Calculated properties

At the r2SCAN+U+rVV10 level, monoclinic CsI8MnTl2 (P2/m) shows a volume of 37.9 Å³/atom.
According to r2SCAN, monoclinic CrCsLiO4 (P2_1/c) has a volume of 17.5 Å³/atom.
At the r2SCAN level, orthorhombic Co5Ti6W (Immm) shows a calculated band gap of 0.00 eV.
At the r2SCAN+U level, MgCrV(PO4)2(OH)2 (P-1) shows an electrons per atom (filled shells, P 3p) of 1.0, a band centre from the valence band top (filled shells, P 3p) of -6.73 eV, an electrons per atom (filled shells, O 2p) of 5.1 and a band centre from the valence band top (filled shells, O 2p) of -4.57 eV.
According to r2SCAN+rVV10, triclinic C28H30MnN4O8 (P-1) has a volume of 9.2 Å³/atom.
At the r2SCAN level, orthorhombic F4KSm (Pnma) shows a mean Bader charge (K) of 0.89 e, a mean Bader charge (Sm) of 2.39 e and a mean Bader charge (F) of -0.82 e.
According to r2SCAN, cubic Ca2CuH6Li (Fm-3m) has a mean Bader basin volume (Li) of 3.0 Å³, a mean Bader basin volume (Ca) of 13.2 Å³, a mean Bader basin volume (Cu) of 12.1 Å³ and a mean Bader basin volume (H) of 8.7 Å³.
At the r2SCAN level, cubic BaHfO6SnSr (F-43m) shows a distance to the next valence band of 0.00 eV.
At the r2SCAN level, tetragonal Al2Cu4MgZn (P4/mmm) shows a nearest neighbours (Cu–Al) of 2.54 Å, a nearest neighbours (Cu–Zn) of 2.54 Å and a nearest neighbours (Mg–Cu) of 2.62 Å.
At the r2SCAN level, SrNiRhCu (R3m) shows a plasma frequency of 3.10 eV, a rms Fermi velocity of 3.54 ×10⁵ m/s, a resistivity times mean free path of 19.0 ×10⁻¹⁶ Ω m², a lowest plasma frequency of 2.12 eV, a highest plasma frequency of 3.49 eV and a resistivity times mean free path along best axis of 13.9 ×10⁻¹⁶ Ω m².
According to r2SCAN, Zr5Sb3O (P63/mcm) has an elastic constant (C11) of 213 GPa, an elastic constant (C12) of 110 GPa, an elastic constant (C13) of 85.9 GPa, an elastic constant (C33) of 202 GPa and an elastic constant (C44) of 57.2 GPa.
At the HSE06 level, triclinic Cu5O13TlV3 (P-1) shows a calculated band gap of 3.00 eV.
According to r2SCAN, MgRhPtSn (I-4m2) has a mean Bader charge (Mg) of 1.63 e, a mean Bader charge (Rh) of -0.86 e, a mean Bader charge (Pt) of -1.37 e and a mean Bader charge (Sn) of 0.61 e.
At the r2SCAN level, ScZrVNi3 (R3m) shows a magnetisation of 0.20 T and a spin polarisation at Fermi level of -15 %.
According to r2SCAN, Sc6FeAs2 (P-62m) has a field gradient Vzz (Fe) of 1.68 ×10²¹ V/m², a field gradient's asymmetry (Fe) of 0.00, a field gradient Vzz (As) of 0.33 ×10²¹ V/m², a field gradient's asymmetry (As) of 0.00, a quadrupole coupling size (As) of 2.45 MHz and a highest NQR line (As) of 1.23 MHz.
According to r2SCAN, orthorhombic Co2Sb2ScTi (Pmn2_1) has an elastic constant (C44) of 51.2 GPa, an elastic constant (C55) of 54.9 GPa and an elastic constant (C66) of 81.6 GPa.
According to r2SCAN+U, SrCoPuO5 (C2/c) has an electron density of states mass of 2.2 m_e, an effective density of conduction states at 300 K of 8.3e+19 per cm³, a distance to the next conduction band of its spin of 0.14 eV, a distance to the conduction bottom of the other spin of 0.69 eV, a hole mass of 13 m_e and a hole density of states mass of 11 m_e.
At the r2SCAN+U shifted to the HSE06 gap level, Li2FeCrO4 (P-1) shows an onset of direct absorption at 1 per μm of 3.01 eV, a calculated onset above band gap of 0.11 eV, an onset of direct absorption at 10 per μm of 3.39 eV, a direct absorption at 589 nm of 0.00 per μm and an efficiency of an ideal solar cell 0.5 μm thick by direct absorption of 4.2 %.
According to r2SCAN, monoclinic Al2Sr2Zn3 (C2/m) has an interband ε2 (0.5 eV) of 57, an interband ε2 (0.75 eV) of 49, an interband ε2 (1 eV) of 34, an interband ε2 (1.25 eV) of 26, an interband ε2 (1.5 eV) of 24 and an interband ε2 (2 eV) of 22.
At the r2SCAN level, rhombohedral Ag3Ca2Rh (R-3m) shows a width of hyperbolic range of 0.00 eV and a mean interband ε2 from 800 to 2500 nm of 33.
At the r2SCAN+U level, Ni2InSnO6 (R3) shows a plasma frequency of 1.79 eV, a rms Fermi velocity of 2.63 ×10⁵ m/s, a resistivity times mean free path of 42.7 ×10⁻¹⁶ Ω m², a lowest plasma frequency of 1.68 eV, a highest plasma frequency of 2.01 eV and a resistivity times mean free path along best axis of 36.2 ×10⁻¹⁶ Ω m².
At the r2SCAN+rVV10 shifted to the HSE06 gap level, C3H3F3N4 (P21/c) shows an onset of direct absorption at 1 per μm of 5.54 eV, a calculated onset above band gap of 0.13 eV, an onset of direct absorption at 10 per μm of 5.71 eV, a direct absorption at 589 nm of 0.00 per μm and an efficiency of an ideal solar cell 0.5 μm thick by direct absorption of 0.0 %.
At the r2SCAN level, orthorhombic Ca2IrLa (Pnma) shows a colour CIELAB (L*) of 76, a colour CIELAB (a*) of 1, a colour CIELAB (b*) of 3 and a colour CIELAB (C*) of 4.
According to r2SCAN, tetragonal Ga2Ni (I4/mmm) has a states at the Fermi level of 0.36 per eV per atom.